DFT-LDA gives a (10-10)-oriented α-yttrium surface (slab thickness = 12.5 Å) an electronic density of states near the Fermi level (within about 0.2 eV) of 1.982 states/eV per atom. r2SCAN meta-GGA gives Vac$_{\mathrm{Hf}}$[0] (6-fold site) in hafnium germanide Hf$_3$Ge$_2$ [P4/mbm] (30-atom simulation cell, Hf-rich chemical potentials) a formation energy of 3.38 eV. r2SCAN meta-GGA predicts that intermetallic MnCu$_2$ [P-3m1] has an electronic density of states near the Fermi level (within about 0.2 eV) of 0.960 states/eV per atom and an avg. Fermi velocity v$_F$ of 3.630 10⁵ m/s. SCAN predicts that the aluminum indium gallium arsenide Al$_3$InGaAs$_5$ [Pm] (remark: doubtful: it includes the strain energy of another functional's geometry) has an alloy formation enthalpy from the R3m parent compounds In$_4$GaAs$_5$ and Al$_4$GaAs$_5$ of 6.467 meV/atom. HSE06@PBE predicts that a (001)-oriented SC16 aluminum arsenide surface (slab thickness = 3.5 Å) has an electron affinity (EA) of 3.43 eV. Experiment gives AlAs (F-43m) an electron affinity of 3.5 eV (300 K). DFT-LDA predicts that a (0001)-oriented quartz-type germanium dioxide surface (slab thickness = 9.4 Å) has an electron affinity (EA) of 5.44 eV. DFT (PBEsol) predicts that a nanosheet of tin carbide has an a-axis length of 3.559 Å, a mean nearest-neighbor separation of 2.055 Å, a height difference Δz between the highest and lowest atoms of 0.000 Å and an average distance from Sn to its 3 nearest neighbors of 2.055 Å. DFT (PBEsol) gives zincblende SiGe a ΔH$_f$ of 0.03 eV per atom. DFT-LDA gives a nanosheet of CdI2-type magnesium iodide (N = 2 layers) a VBM depth below vacuum of 6.71 eV. DFT (PBEsol) gives the tin silicide SnSi$_3$ [P-6m2] (remark: doubtful: the k-mesh, or the interpolation on it, may be too coarse) an electronic density of states near the Fermi level (within about 0.4 eV) of 0.092 states/eV per atom. LAK predicts that a neutral Sr vacancy in SrAl4 [I4/mmm] (25-atom cell, Sr-rich) (remark: doubtful: it includes the strain energy of another functional's geometry) has a formation energy of 2.67 eV. PW91 predicts that a nanosheet of lead mercury telluride PbHgTe$_2$ [R3m] (N = 2 layers) has a m$_e$* of 0.07 m_e. DFT (PBE) predicts that Zr$_{\mathrm{Hf}}$[0] in hafnium zirconium nitride HfZrN$_2$ [I4$_1$/amd] (cell size N$_{atoms}$ = 32) has an electronic density of states near the Fermi level (within about 0.4 eV) of 0.305 states/eV per atom. DFT (PBEsol) gives intermetallic AgAl [R-3m] an a-axis length of 2.918 Å, a unit-cell parameter c of 13.17 Å, a crystallographic density D$_x$ of 6.913 g cm⁻³, a mean nearest-neighbor separation of 2.768 Å and a smallest interatomic separation of 2.768 Å. DFT (PBEsol) predicts that the (100) surface of Sr2TiSnO6 [I4/m] (11.2 Å film) has a VBM depth below vacuum of 6.32 eV. DFT (PBE) predicts that In$_{\mathrm{Ca}}$ in palladium calcium selenide Pd$_5$CaSe [P4/mmm] (on 1 of 4 sublattice sites) (remark: doubtful: it includes the strain energy of another functional's geometry) has a ΔE$_{sub}$ of 0.45 eV. DFT (PBE) predicts that the cesium cadmium mercury fluoride Cs$_2$CdHgF$_6$ [Fm-3m] has a calculated largest gap near E$_F$ of 1.857 eV and a calculated E$_{LUMO}$ − E$_{HOMO}$ of 1.857 eV. PET-MAD-S 1.6 (machine-learned potential) predicts that a (100)-oriented orthorhombic nickel germanide surface [Pnma] (slab thickness = 5.3 Å) has a surface energy σ of 1.77 J m⁻². PW91 gives a (0001)-oriented slab of barium gallium nitride Ba$_3$GaN$_3$ (about 8 Å thick, orientation given in the ordered crystal's axes, with scandium in place of the outermost gallium) a calculated band gap E$_g$ of 0.39 eV. r2SCAN meta-GGA gives Ge$_{\mathrm{W}}$[0] (next to 1 Ge and 9 Si) in W$_3$MoGeSi$_7$ [Pmm2] (cell size N$_{atoms}$ = 24) an average nearest-neighbor outward relaxation at the defect site of 0.063 Å and a maximum atomic displacement in the host lattice of 0.082 Å. r2SCAN+D3(BJ) predicts that a neutral Te vacancy (site 9 of 9) in BiSbTe3 [P1] (30-atom cell, from the pure elements) (remark: doubtful: it includes the strain energy of another functional's geometry) has a formation energy of 1.53 eV. revTPSS gives the indium aluminum antimonide InAlSb$_2$ [R3m] a calculated E$_g$^dir of 0.412 eV. PET-OMat-S (machine-learned potential) predicts that a (010)-oriented intermetallic Co$_3$Al$_4$ surface [Cm] (slab thickness = 4.1 Å) has a surface energy σ of 1.97 J m⁻². HSEsol predicts that In substituting for Ge in GeSi2O6 [C2] (1 in 4) has a calculated largest gap near E$_F$ of 5.489 eV, a calculated E$_{LUMO}$ − E$_{HOMO}$ of 0.000 eV, a net spin magnetic moment per cell of 1 Bohr magnetons and a maximum local spin moment of 0.174 Bohr magnetons.